DFT results

Within PBEsol ΔSCF on r2SCAN+rVV10 geometries, an O atom (bonded to H and C, and to Ti of the surface) of intact adsorbed CF3COOH on bare, unpassivated (001) surface of the C54 polymorph of TiSi2 (coverage 0.64 per nm²) (remark: its lab check passed, but had no case like this; the thin slab distorts; the surface is metastable, as it has a lower form) is found to have a core-level O 1s binding energy (from the Fermi level, calibrated to one measured line) of 534.20 eV.
Within r2SCAN+rVV10, the reaction [CH3O3S]* + MoO2Cl2 → Cl* + [CH3O3S]MoO2Cl at a full inhibitor layer of methanesulfonic acid (bound by MeSO3H + OH* → CH3SO3* + H2O; 3.6 per nm²) on amorphous Al2O3 with 7.2 OH per nm² (1.11 nm² cell) (remark: not checked against measurements; one patch of a glass that a learned potential made; the slab has a lower form) is found to have a reaction energy (from the separated reactants to the separated products) of 0.95 eV.
Within DFT-r2SCAN, Sb in place of Si at the Σ = 5 (310) symmetric tilt grain boundary (tilt axis [001]) in fluorite CoSi2 (one solute atom per 0.89 nm²) (remark: not checked against measurements; the host has moments that may be an artifact; the fracture surfaces are metastable) is found to have a Rice-Wang change in the work of separation per solute atom (negative if embrittling) (solute left where the cleavage finds it) of -0.05 eV, a change in the work of separation per area (solute left where the cleavage finds it) of -0.01 J/m² and a free-surface segregation energy from a substitutional site in bulk CoSi2 (negative if bound) (solute left where the cleavage finds it) of -0.80 eV.
Within r2SCAN on r2SCAN+rVV10 geometries, a C atom (in C3H5O; bonded to O and C, and to Si and Ni of the surface) of reacted EtCOOH (split into C3H5O (on Ni and Si) and OH (on Si)) on bare NiSi (010) substrate (Pnma axes, b < a, c) (coverage 0.89 per nm²) (remark: the thin slab distorts; the surface is metastable, as it has a lower form; other products may be lower) is found to have a Bader charge of C (ground state) of -0.26 e, a Bader charge of C (with the core hole, counting its charge) of -0.85 e and an adsorbate's gain of Bader electrons with the core hole (which overstates the charge transfer) of 0.92.
the gas-phase dissociation MoCl4(PMe3)2 → MoCl3(PMe3)2 + Cl was studied in PBE0-D3(BJ)//ωB97X-D3(BJ) (remark: not checked against measurements), where its bond dissociation energy at 0 K equals 3.20 eV.
Within harmonic transition-state theory on rev-vdW-DF2, the reaction Ti(CH3CH(CH3)O)* + H* → Ti* + CH3CH(CH3)OH* on N/Ti-terminated TiN(100) (remark: this method missed its lab check on barriers; the saddle is only one stage's, and another may be higher; DFT didn't follow the whole path) is found to have a log10 of the forward rate constant in s⁻¹ (200 °C, per site at unit coverages) of -3.7, a log10 of the forward rate constant in s⁻¹ (300 °C, per site at unit coverages) of -0.8, a log10 of the forward rate constant in s⁻¹ (400 °C, per site at unit coverages) of 1.2 and a log10 of the backward rate constant in s⁻¹ (300 °C, per site at unit coverages) of 12.7.
Within DFT-r2SCAN, (Al,Y):ZrO2, tetragonal P42/nmc, 6.25% Al plus 6.25% Y cation-site substitution with compensating vacancies on 3.12% of O sites (stress-free, one quasi-random Zr28Al2Y2O62 cell) (remark: not checked against measurements) is found to have a shortest edge of the pseudocubic cell of 5.091 Å, a middle edge of the pseudocubic cell of 5.115 Å and a longest edge of the pseudocubic cell of 5.162 Å.
Within r2SCAN+rVV10, non-polar orthorhombic (Pbcn) HfO2 with Sc on 6.25% of the cation sites, compensating vacancies on 1.56% of the O sites and uncompensated vacancies on 3.12% of the O sites (stress-free, one quasi-random Hf30Sc2O61 cell) (remark: not checked against measurements) is found to have an energy relative to the polar Pca21 phase of 96.2 meV per formula unit.